Calculated properties

| Formula | Symmetry | System | Method | Largest single-atom E_kin excluding the struck atom, following a recoil of 11.9 eV [eV] | Largest single-atom E_kin excluding the struck atom, following a recoil of 17.2 eV [eV] | Largest single-atom E_kin excluding the struck atom, following a recoil of 20.6 eV [eV] | Largest single-atom E_kin excluding the struck atom, following a recoil of 24.8 eV [eV] | Largest single-atom E_kin excluding the struck atom, following a recoil of 29.7 eV [eV] | Largest single-atom E_kin excluding the struck atom, following a recoil of 35.7 eV [eV] |
|---|---|---|---|---|---|---|---|---|---|
| boron nitride | F-43m | B PKA, [1 1 0.17] knock-on in a 184-atom cell at 0 K, 4-fold coordinated by N, launched 28° from the vector to a bonded neighbour, initial line of flight passing 0.3 Å from the B atom 2.5 Å ahead | r2SCAN molecular dynamics | 2.7 | 3.9 | 4.6 | 5.5 | 6.3 | 7.3 |